Calculations on aluminum impurity atoms dissolved in ditungsten carbide in P3̄1m, #162 (element-rich limits at μ_i = μ_i(pure element) or where a vacancy formation energy reaches zero, other compounds neglected) with DFT (r2SCAN) (remark: this method missed its lab check) yield an activation energy for W-vacancy-mediated diffusion at equilibrium under W-rich conditions, referenced to the most stable site of 4.08 eV and an activation energy for W-vacancy-mediated diffusion at equilibrium under C-rich conditions, referenced to the most stable site of 4.04 eV.
With PBEsol on r²SCAN geometries, we obtain for dissolved Mn in WC in P-6m2 (rich limits set by the pure elements or spontaneous vacancies, ignoring other compounds) (remark: the same calculation in r2SCAN missed its lab check) an activation energy for W-vacancy-mediated diffusion at equilibrium under W-rich conditions, referenced to the most stable site of 10.61 eV, an activation energy for C-vacancy-mediated diffusion at equilibrium under W-rich conditions, referenced to the most stable site of 8.76 eV, an activation energy for W-vacancy-mediated diffusion at equilibrium under C-rich conditions, referenced to the most stable site of 10.12 eV and an activation energy for C-vacancy-mediated diffusion at equilibrium under C-rich conditions, referenced to the most stable site of 10.23 eV.